YIrAl in P-62m, with the lattice vectors of UIrAl by HISS => mean density of states in a window of roughly ±0.2 eV centred on E_F 0.581 states/eV per atom
Ca2IrO4 in P4/mmm by r2SCAN (remark: doubtful: a missing or small moment may come from starting with too little spin, or none) => E_form -2.04 eV per atom
Ni3Ag in I4/mmm by PBEsol => mass per unit volume 9.882 g cm⁻³, average nearest-neighbor distance 2.563 angstrom, length of lattice vector a 3.631 angstrom, c lattice constant 14.48 angstrom, Ag-site bond length averaged over the 12 nearest neighbours 2.565 angstrom
SnSiO4 in F-43m by LDA => effective mass of electrons 0.50 m_0
AuS2Cl in C2221, uniaxially strained by -1% along [100] by HSE06+D3 => maximum first-shell bond length around gold 2.459 angstrom, mean transverse strain ε_trans 0.304 %
CsCl-type MnV by r2SCAN+SOC => mean density of states in a window of roughly ±0.2 eV centred on E_F 0.267 states/eV per atom
K2SCl4Br2 in I4/mmm by HLE16 => relative permittivity ε_r (electronic contribution, averaged over directions) 3.104, static refractive index n(0) averaged over directions 1.762, birefringence Δn (n_e − n_o) 0.136
MnZnF4 in P-1 by PBEsol (remark: not the ground state) => arithmetic mean of the Voigt and Reuss shear moduli 27.57 GPa, aggregate Young's modulus Y (VRH) 75.13 GPa, maximum local spin moment 4.327 μB, ν_VRH 0.363, longitudinal sound speed in the polycrystalline material 5.327 km/s, polycrystalline transverse sound velocity 2.473 km/s
LiYbTe2 in Imma by r2SCAN => total-energy difference E − E(ordered R-3m) 53.65 meV/atom
Fe3As2O8 in P-1, +2% biaxial strain parallel to (001), zero out-of-plane strain by r2SCAN => magnetization M 0.92 μB per atom
Ca2Pd2Sn3Pb in Cm by LDA => calculated energy band gap 0.00 eV
B6NP5 in Pmm2 by TASK => calculated energy band gap 1.23 eV
Y2InGa in P4/mmm by PBEsol => volume per atom 23.7 Å^3/atom
Ti2ZrMoSe8 in C2/m, +3% biaxial strain parallel to (100), zero out-of-plane strain by r2SCAN+rVV10 => mean density of states in a window of roughly ±0.4 eV centred on E_F 0.317 states/eV per atom, spin polarization around the Fermi energy 63.95 %, maximum local spin moment 1.713 μB, energy difference ΔE with respect to the unstrained lattice 16.75 meV/atom, mean in-plane stress (negative in compression) 3.613 GPa
Ga4AlBN4Sb2 in Cm by PBEsol => calculated energy band gap 0.00 eV
Co5NiSn6 in Cmmm, with the lattice vectors of Co5NiAl6 by r2SCAN => average nearest-neighbor distance 2.442 angstrom, Sn-site bond length averaged over the 8 nearest neighbours 2.450 angstrom
CsMnC3N3 in Fm-3m, -2.25% uniaxial strain along [111], other dimensions held by PBEsol => magnetization M 0.12 μB per atom
CuAuAl2Se4 in I-4, under 4 GPa by PBEsol => volume per atom 21.4 Å^3/atom
CsTlCu2Br4 in I222 by PET-MAD-S 1.6+D3(BJ) (machine-learned potential) => volume per atom 32.9 Å^3/atom
CaAl2As2 in R-3m by r2SCAN-L => E_form -0.80 eV per atom
K2ScTlCl6 in R3, R3 order with 20% unlike pairs by r2SCAN => total energy minus that of the R3 configuration in which 100% of pairs are unlike -3.283 meV/atom
TiCl2 in Fmm2, -0.5% (010) biaxial strain by rVV10 (remark: doubtful) => effective mass of electrons 1.14 m_0
CS2 in Cmce, at 2 GPa by LDA => calculated minimum direct band gap 1.897 eV
CdInN in P4/nmm by LDA => mean density of states in a window of roughly ±0.2 eV centred on E_F 0.168 states/eV per atom
Hf2Ni3CuGa2 in P3m1, -0.75% uniaxial strain along [0001] by PET-OMat-S (machine-learned potential) => energy difference ΔE with respect to the unstrained lattice 0.464 meV/atom, uniaxial stress σ (positive in tension) -1.373 GPa
W2V2S5Te3 in Pm by OFR2 (remark: doubtful: it includes the strain energy of another functional's geometry) => E_form -0.66 eV per atom
Ir2HgGa in P42/mmc by LDA (remark: doubtful: it includes the strain energy of another functional's geometry) => E_form -0.08 eV per atom
LaN2 in Fm-3m by MACE-MPA-0 (machine-learned potential) => volume per atom 16.6 Å^3/atom
Cd3Zn5S6Te2 in P3m1 by Stillinger-Weber (force field) (remark: without LO-TO splitting) => highest Γ-point phonon frequency 440 1/cm
TeAsBr in C2/m by HSE06+D3 => volume per atom 28.8 Å^3/atom
MgCrO3 in Cmcm by SevenNet-0 (machine-learned potential) => volume per atom 14.4 Å^3/atom
B2 PdAl, +1.6% (001) biaxial strain by r2SCAN (remark: doubtful: the k-mesh, or the interpolation on it, may be too coarse) => energy difference ΔE with respect to the unstrained lattice 1.745 meV/atom, mean in-plane stress (negative in compression) 1.941 GPa